Computed values

Ag2ZnGeTe4 in I-4, temperature: 300, bands: hse06, doping: 19 / Boltzmann transport with scattering in proportion to the density of states (r2SCAN's bands fitted to HSE06's, with spin-orbit coupling) / Seebeck coefficient with 10¹⁹ electrons per cm³ at 300 K, with scattering in proportion to the density of states: -167 μV/K / Seebeck coefficient with 10¹⁹ holes per cm³ at 300 K, with scattering in proportion to the density of states: 100 μV/K
InSbTe3 in R3m, temperature: 300, bands: hse06, doping: 19 / Boltzmann transport with scattering in proportion to the density of states (r2SCAN's bands fitted to HSE06's, with spin-orbit coupling) / Seebeck coefficient with 10¹⁹ electrons per cm³ at 300 K, with scattering in proportion to the density of states: -180 μV/K / Seebeck coefficient with 10¹⁹ holes per cm³ at 300 K, with scattering in proportion to the density of states: 161 μV/K
pyrite-type CdSe2, temperature: 300, bands: hse06, doping: 19 / Boltzmann transport with scattering in proportion to the density of states (r2SCAN's bands fitted to HSE06's, with spin-orbit coupling) / Seebeck coefficient with 10¹⁹ electrons per cm³ at 300 K, with scattering in proportion to the density of states: -309 μV/K / Seebeck coefficient with 10¹⁹ holes per cm³ at 300 K, with scattering in proportion to the density of states: 284 μV/K